Computed values

AlGaCl6 (C2), two-dimensional structure, 2 layers thick
functional: LDA
valence band maximum below the vacuum level: 8.01 eV

In2Al2Se3Te3, two-dimensional structure
functional: GGA-PBEsol
remark: doubtful
valence band maximum below the vacuum level: 5.39 eV